First-principles data

compound	symmetry	system	method	remark	result
Co3Pt2Pd3	P4mm	-	DFT (PBEsol)	-	D(E) averaged from about 0.2 eV below to about 0.2 eV above EF 1.048 states/eV per atom; spin polarization near the Fermi level -37.07 %; max. atomic spin moment ms 1.909 μ_B
rhombohedral Pb₃Si	R3m	-	r2SCAN meta-GGA	-	D(E) averaged from about 0.2 eV below to about 0.2 eV above EF 0.232 states/eV per atom; avg. Fermi velocity vF 6.635 10⁵ m/s
rhombohedral BiLa₂MgO₆	R3̄	-	r2SCAN+rVV10	-	D(E) averaged from about 0.2 eV below to about 0.2 eV above EF 0.431 states/eV per atom
orthorhombic MoO₄Ta	Cmmm	-	revPBE	doubtful: the cell isn't fully relaxed	D(E) averaged from about 0.2 eV below to about 0.2 eV above EF 0.432 states/eV per atom; spin polarization near the Fermi level 9.12 %; max. atomic spin moment ms 1.152 μ_B
Ni₃Te₈V	-	2D form, ε_biax = +0.75% in plane	DFT (PBEsol)	-	D(E) averaged from about 0.2 eV below to about 0.2 eV above EF 0.705 states/eV per atom; spin polarization near the Fermi level 18.85 %; max. atomic spin moment ms 1.110 μ_B; total energy per atom referenced to zero strain 0.245 meV/atom; mean in-plane stress (σxx + σyy)/2 (negative in compression) 0.124 N/m
trigonal GaGe₂SbTe₅	P3m1	-	DFT-LDA	-	D(E) averaged from about 0.2 eV below to about 0.2 eV above EF 0.299 states/eV per atom
cubic CTi	-	-	DFT-LDA	-	D(E) averaged from about 0.2 eV below to about 0.2 eV above EF 0.155 states/eV per atom; avg. Fermi velocity vF 5.508 10⁵ m/s
hexagonal N₂WZr	P6̄m2	under uniaxial strain of +1% in the [0001] direction	DFT (PBE)	-	D(E) averaged from about 0.2 eV below to about 0.2 eV above EF 0.183 states/eV per atom; avg. Fermi velocity vF 2.851 10⁵ m/s; total energy per atom referenced to zero strain 1.180 meV/atom; uniaxial stress σ (positive in tension) 3.867 GPa
rhombohedral C₄HfMoTa₂	R3m	ε = +3% along [11̄00], all other strain components zero	r2SCAN meta-GGA	-	D(E) averaged from about 0.2 eV below to about 0.2 eV above EF 0.329 states/eV per atom; total energy per atom referenced to zero strain 17.36 meV/atom; uniaxial stress σ (positive in tension) 16.11 GPa
monoclinic NiPd₂PtSi₄	Pm	ε = +3% along [010], all other strain components zero	DFT (PBE)	-	D(E) averaged from about 0.2 eV below to about 0.2 eV above EF 0.268 states/eV per atom
rhombohedral Ge₄Ni₃Pt	R3	-	DFT (PBEsol)	-	D(E) averaged from about 0.2 eV below to about 0.2 eV above EF 0.397 states/eV per atom
hexagonal NW	P6̄m2	-0.8% (0001) biaxial strain	r2SCAN meta-GGA	-	D(E) averaged from about 0.2 eV below to about 0.2 eV above EF 0.491 states/eV per atom; avg. Fermi velocity vF 7.356 10⁵ m/s
MnP-type NiSi	-	-2% (001) biaxial strain	DFT (PBE)	-	D(E) averaged from about 0.2 eV below to about 0.2 eV above EF 0.305 states/eV per atom; avg. in-plane stress (+ = tension) -5.934 GPa
hexagonal Co₅Cu₃	P6̄m2	-	PW91	-	D(E) averaged from about 0.2 eV below to about 0.2 eV above EF 0.800 states/eV per atom; spin polarization near the Fermi level -60.43 %; max. atomic spin moment ms 1.653 μ_B
tetragonal Ba₂NbO₆Ru	P4/mmm	under uniaxial strain of +1% in the [110] direction	r2SCAN meta-GGA	-	D(E) averaged from about 0.2 eV below to about 0.2 eV above EF 0.201 states/eV per atom; spin polarization near the Fermi level -72.84 %; max. atomic spin moment ms 0.878 μ_B; total energy per atom referenced to zero strain 0.936 meV/atom; uniaxial stress σ (positive in tension) 2.479 GPa
rhombohedral Au₄Bi₂Na	R3̄m	-	WC	-	D(E) averaged from about 0.2 eV below to about 0.2 eV above EF 0.284 states/eV per atom
WMoP2As2	Cm	+2% uniaxial strain along [001], other dimensions held	AM05	-	D(E) averaged from about 0.2 eV below to about 0.2 eV above EF 0.192 states/eV per atom
orthorhombic AuCoNbY	Amm2	P = 12 GPa	DFT-LDA	doubtful: the average over energy may be far from the value at the Fermi level itself, and can even change the other way	D(E) averaged from about 0.2 eV below to about 0.2 eV above EF 0.541 states/eV per atom
tetragonal CrN₂Nb	P4/mmm	ε = +3% along [100], all other strain components zero	DFT (PBEsol)	-	D(E) averaged from about 0.2 eV below to about 0.2 eV above EF 0.488 states/eV per atom; avg. Fermi velocity vF 5.580 10⁵ m/s; spin polarization near the Fermi level 9.30 %; max. atomic spin moment ms 2.484 μ_B; uniaxial stress σ (positive in tension) 13.71 GPa
monoclinic ordered PtGe₀.₅Si₀.₅	P2₁/m	-	SCAN	-	D(E) averaged from about 0.2 eV below to about 0.2 eV above EF 0.222 states/eV per atom
trigonal Cd₂OTe	P3m1	P = 4 GPa	DFT-LDA	-	D(E) averaged from about 0.2 eV below to about 0.2 eV above EF 0.257 states/eV per atom
orthorhombic AgCu₂Ni₃Sn₂	Pmm2	-	DFT-LDA	-	D(E) averaged from about 0.2 eV below to about 0.2 eV above EF 0.582 states/eV per atom
MoP	P63/mmc	-	WC	-	D(E) averaged from about 0.2 eV below to about 0.2 eV above EF 0.430 states/eV per atom
Ru2CuAl	Pmn21	-	r2SCAN meta-GGA	-	D(E) averaged from about 0.2 eV below to about 0.2 eV above EF 0.860 states/eV per atom